ordered Cd0.2Hg0.8Te (I-4, tetragonal) was studied in vdW-DF-cx, where its theoretical energy gap between occupied and unoccupied states equals 0.000 eV. A Pd substitutional on In in wurtzite indium antimonide (P63mc, hexagonal) (with 12.5% palladium) was studied in HSE06 hybrid DFT, where its theoretical energy gap between occupied and unoccupied states equals 0.000 eV. Within DD-r2SCANH+SOC, a neutral Te vacancy (site 6 of 6) in W2MoTe6 (P3m1) (36-atom cell) (remark: doubtful: the k-mesh, or the interpolation on it, may be too coarse) is found to have a theoretical energy gap between occupied and unoccupied states of 0.017 eV. Neutral H at an interstitial site in TiSn4Se10 (P-3m1, trigonal) (supercell of 45 atoms) was studied in optB88-vdW, where its theoretical energy gap between occupied and unoccupied states equals 0.000 eV. Within HSE06 hybrid DFT, neutral antisite Se on the Sn sublattice in a sheet of Pd5SnSe2 (supercell of 32 atoms) is found to have a theoretical energy gap between occupied and unoccupied states of 0.000 eV. The neutral Rb self-interstitial in RbCaVCl6 (P312, trigonal) (supercell of 27 atoms) was studied in HSE06 hybrid DFT, where its theoretical energy gap between occupied and unoccupied states equals 2.929 eV, its total spin moment per cell equals 7 μ_B and its maximum local spin moment equals 2.026 μ_B. A Si substitutional on Hg in stannite-type Cu2HgGeS4 (1 of 4 replaced) was studied in r2SCAN meta-GGA (remark: doubtful: the moment doesn't fit the electron count, so bands are partly filled on this k-mesh), where its theoretical energy gap between occupied and unoccupied states equals 0.000 eV. Within GFN1-xTB (tight binding), an In substitutional on Ge (site 3 of 4) in ordered Ge0.7Si0.3 (I-4m2, tetragonal) (1 of 21 replaced) is found to have a theoretical energy gap between occupied and unoccupied states of 0.000 eV.